Compound	Symmetry	Case	Theory	Remark	Result
LiNaPb₂Br₅Cl	P1	-	rev-vdW-DF2	doubtful: it includes the strain energy of another functional's geometry	formation energy referenced to the R3 phases of LiNaPb₂Cl₆ and LiNaPb₂Br₆ 0.914 meV/atom
GeSi13	Imm2	neutral Si vacancy (site 5 of 7), 70-atom cell	PBEsol	-	computed highest occupied to lowest unoccupied eigenvalue gap 0.000 eV